First-principles data

At the transition-state theory on rev-vdW-DF2//r2SCAN+rVV10 level, the reaction O-H* + Ir(acac)3 → O-Ir(acac)2* + Hacac (Ir(acac)3 = tris(acetylacetonato)iridium) at a full inhibitor layer of (dimethylamino)trimethylsilane (bound by SiMe3(NMe2) + H* → SiC3H9* + C2H7N; 0.7 per nm²) on methylated a-SiO2 representing SiOCH, with surface densities of 2.8 nm⁻² for Si-CH3 and 1.4 nm⁻² for OH (1.45 nm² periodic slab, gas held at 10 Pa) (remark: not checked against measurements; one patch of a glass that a learned potential made; the slab may have a lower form; with estimated vibrations) shows a log10 k_des (k_des in s⁻¹) for the gaseous product at 250 °C of 5.4 and a log10 of the reactive sticking probability at 250 °C of -25.3.